Formula & Space group & System & Theory & Near-Fermi-level density of states (DOS, window half-width ≈ 0.2 eV) [states/eV per atom] & Mean magnitude of the group velocity on the Fermi surface [10⁵ m/s] & E(ε) − E(0) [meV per atom] & Average in-plane stress (tensile positive) [GPa] \\
\hline
rock-salt TaC & Fm-3m & -3.6% biaxial strain in the (111) plane, other dimensions held & DFT-r2SCAN & 0.274 & 10.64 & 79.66 & -34.59 \\